Calculated properties

Pt2CoAl in P4/mmm by DFT-PBEsol -> softest optical mode frequency at q = 0 (negative if unstable) 79.71 cm-1
FeNiF6 in R-3 by DFT-PBEsol -> softest optical mode frequency at q = 0 (negative if unstable) 119.3 cm-1
HfMoN in P4/nmm by DFT-PBEsol -> softest optical mode frequency at q = 0 (negative if unstable) 123.0 cm-1
Pb2SeTe in P4/nmm, (001) biaxial strain, ε = +2.4% by SOGGA -> softest optical mode frequency at q = 0 (negative if unstable) -44.75 cm-1
CdZnTe2 in R3m by DFT-r2SCAN -> softest optical mode frequency at q = 0 (negative if unstable) 25.30 cm-1
SrZnInGa2 in Imm2 by PET-OMAD-S (machine-learned potential) -> softest optical mode frequency at q = 0 (negative if unstable) 61.76 cm-1
Sr2CN2F2 in P-3m1, -0.5% uniaxial strain along [1-100] by DFT-HSE06 -> softest optical mode frequency at q = 0 (negative if unstable) 72.17 cm-1
HfSeH2 in Pmn21, uniaxially strained by +2% along [100], zero transverse strain by PET-OMAD-S (machine-learned potential) -> softest optical mode frequency at q = 0 (negative if unstable) 91.99 cm-1
MnAgZnIn in P4mm, -1.5% uniaxial strain along [110] by DFT-HSE06 (remark: doubtful: it relaxed to a cell whose proportions differ from the given one's by over 8%) -> softest optical mode frequency at q = 0 (negative if unstable) 66.59 cm-1
In3GaSe6 in R3, using the In3GaS6 cell parameters by MACE-MPA-0 (machine-learned potential) -> softest optical mode frequency at q = 0 (negative if unstable) 33.73 cm-1
In2PbCl6 in R3, on the lattice of In2PbBr6 by DFT-r2SCAN -> softest optical mode frequency at q = 0 (negative if unstable) 34.46 cm-1, mean high-frequency relative permittivity 3.209, orientationally averaged refractive index in the long-wavelength limit 1.791, signed birefringence (nε − nω) 0.013
In2Al4P3Sb3 in P3m1, (11-20)-plane biaxial strain: -3%, cell clamped out of plane by DFT-PBEsol -> softest optical mode frequency at q = 0 (negative if unstable) 17.86 cm-1